Formula	Space group	Case	Method	Result
GeAs2Te4	#166	-	HSE06+D3	net magnetic moment μ 0.00 μB/atom
NbSiO4	#141	-	hybrid DFT (HSE06)	calculated direct band gap 2.59 eV; density 4.83 g/cc; decomposition energy (negative if stable) 101 meV per atom
In2AlN3	#36	-	DFT (r2SCAN)	density 6.08 g/cc; decomposition energy (negative if stable) 12 meV per atom; cohesive energy Ec 4.39 eV per atom
Na3NdBr6	#148	(2-1-16) surface	r2SCAN+rVV10	surface energy γ 0.29 J/m2